First-principles data

Crystal & Symmetry & Case & Method & Remark & Result \\
\hline
interstitial B at the (211) twin boundary in θ-CuAl2 & - & areal solute density 2.71 atoms/nm² & r²SCAN & may include another fault beside the boundary; the solute changed the boundary's structure & nearest-neighbor B-Al distance (shortest) 2.16 Å; nearest-neighbor B-Cu distance (shortest) 2.23 Å; solute-induced expansion normal to the boundary (relative to the clean boundary) 0.11 Å \\
interstitial B at the Σ5 (310)[001] symmetric tilt grain boundary in L12 Al3Sc & - & 0.95 solute atoms per nm² & r²SCAN & - & nearest-neighbor B-Al distance (shortest) 2.10 Å; nearest-neighbor B-Sc distance (shortest) 2.27 Å; solute-induced expansion normal to the boundary (relative to the clean boundary) 0.02 Å \\
Ti₂AlC (titanium aluminum carbide) & P6₃/mmc & B interstitial (Bᵢ), most stable position, B coordination: 3 Al & r²SCAN & - & shortest B-Al interatomic distance 2.12 Å; distance from B to the nearest ideal Al lattice site 1.76 Å \\
Al (aluminum) & Fm3̄m & Cu_Al + B_i defect complex, 108-site supercell, pair separation 3.59 Å, 3 common host neighbors, B coordinated by 6 Al & r²SCAN & - & shortest B-Al interatomic distance 2.12 Å \\
RhAl (rhodium aluminide) & Pm3̄m & diffusion of interstitial B, at the highest-energy saddle point for 3D diffusion, B coordinated by 2 Al and 4 Rh & r²SCAN & - & shortest B-Al interatomic distance 1.96 Å; shortest B-Rh interatomic distance 2.03 Å; distance from B to the nearest ideal Al lattice site 1.55 Å; B hop length 1.49 Å \\